Computed values

crystal	space group	case	theory	remark	result
spinel MgV2O4	Fd-3m	Ca substituting for V, 12.5% Ca	GGA-PBEsol	not the ground state	density of electronic states g(E) within roughly 0.4 eV on either side of the Fermi level 0.561 states/eV per atom; spin polarization near the Fermi level 84.92 %; net spin magnetic moment per cell 12.95 μ_B; largest atomic spin magnetic moment 1.573 μ_B
V7Rh	Im-3m	-	r²SCAN+SOC	-	density of electronic states g(E) within roughly 0.4 eV on either side of the Fermi level 1.201 states/eV per atom
ordered CdS<sub>0.75</sub>Te<sub>0.25</sub>	R3m, No. 160	-	HSE	-	calculated widest DOS gap near the Fermi level E<sub>F</sub> 0.670 eV; calculated energy gap between occupied and unoccupied states 0.670 eV
Rb<sub>2</sub>KOCl	Cmcm, No. 63	neutral rubidium monovacancy, simulation box of 30 atoms	r²SCAN	-	net spin magnetic moment per cell 1 μ_B; largest atomic spin magnetic moment 0.312 μ_B
Bi2Sb4S3Te6	Cm	sheet, 2 layers	rVV10	-	harmonic average of the effective mass of holes over crystal directions 0.365 m0
CaMn<sub>4</sub>Ge<sub>6</sub> (calcium manganese germanide)	I-42m, No. 121	-	GGA-PBEsol	-	lowest zone-center optical phonon frequency (negative if imaginary) 55.02 cm^-1
KPF<sub>6</sub>	R-3, No. 148	(11-20)-oriented surface, 11.0 Å thick	GAM	doubtful: it includes the strain energy of another functional's geometry	E<sub>surf</sub> 0.08 J m⁻²
Mg<sub>2</sub>Hg<sub>2</sub>Te<sub>3</sub>Se	Pm, No. 6	-	HSE12s	-	calculated band gap 1.20 eV